Calculated properties

## amorphous 10:1:1 indium-gallium-zinc oxide, O atom (bonded to 3 In and 1 Zn; 3.10 Å from the defect) at an O vacancy (charge +2; the missing O was bonded to 2 In and 1 Ga; nearest metals Ga at 1.3 Å, In at 2.4 Å, In at 2.5 Å, Zn at 2.9 Å and In at 3.3 Å)
HSE06 on r2SCAN geometries results
remark: such values missed their lab check; a learned potential made the glass; includes a lasting rearrangement of the glass
quadrupole coupling C_Q of ¹⁷O: -2.56 MHz

## amorphous In-Zn-O with In:Zn = 1:5, O atom (bonded to 4 Zn at 1.99 to 2.05 Å), quenched sample no. 4, free of defects
r2SCAN with semicore states results
remark: such values missed their lab check; a learned potential made the glass; the sign means little, as η is near 1
quadrupole coupling C_Q of ¹⁷O: -1.42 MHz

## non-crystalline Ga2O3, O atom (bonded to 3 Ga at 1.86 to 1.91 Å), quenched sample no. 7, free of defects
LAK on r2SCAN geometries results
remark: such values missed their lab check; a learned potential made the glass
quadrupole coupling C_Q of ¹⁷O: 7.08 MHz

## amorphous In2O3, O atom (bonded to 4 In; 2.59 Å from the defect) at an O vacancy holding two H (charge 0; as two H on metals; the missing O was bonded to 4 In; nearest metals In at 2.1 Å, In at 2.2 Å, In at 2.4 Å, In at 2.9 Å and In at 3.9 Å)
LAK on r2SCAN geometries results
remark: such values missed their lab check; a learned potential made the glass
quadrupole coupling C_Q of ¹⁷O: 2.36 MHz